Calculated properties

gaseous In(NH2)(NHtBu)2 (name: amidobis(tert-butylamido)indium) was studied in G0W0@ωB97X-D3(BJ)//ωB97X-D3(BJ) (remark: not checked against measurements), where its binding energy of occupied level 20 (counted from the highest, with levels of like energy grouped) equals 23.5 eV, its binding energy of occupied level 21 (counted from the highest, with levels of like energy grouped) equals 23.8 eV, its binding energy of occupied level 22 (counted from the highest, with levels of like energy grouped) equals 24.3 eV, its binding energy of occupied level 23 (counted from the highest, with levels of like energy grouped) equals 25.8 eV and its binding energy of occupied level 24 (counted from the highest, with levels of like energy grouped) equals 26.9 eV.